r2SCAN ΔSCF on r2SCAN+rVV10 geometries gives a surface Ru atom (bonded to 9 Ru, and to N of the adsorbate; 1.1 Å below the adsorbate-free surface's top heavy atom; one of 2 alike) beside intact adsorbed SiH2(NMe2)2 on Ru(0001) slab with an ordered (2×2) overlayer of O adatoms in threefold hcp positions (¼ monolayer) (θ = 0.99 nm⁻²) (remark: its lab check passed, but had no case like this; at best metastable, as a reacted form is lower; a bond of the surface opens) a binding energy of the Ru 3d5/2 photoemission line (zero at the Fermi level, calibrated using one measured line) of 279.72 eV, a ruthenium 3d5/2 core-electron binding energy shift (ΔCEBE) from the same level in the substrate of -0.27 eV, a Ru 3d5/2 initial-state shift vs. the substrate line of -0.22 eV and a final-state contribution to the Ru 3d5/2 core-level shift relative to the substrate peak of -0.05 eV.